Computed values

We ran PBEsol on Ga3Al5Sb3As5 (space group Cm) (remark: doubtful: it includes the strain energy of another functional's geometry) and found that its energy relative to the composition-weighted average of Ga3Al5Sb8 and Ga3Al5As8 in their Cm forms is 30.03 meV atom⁻¹.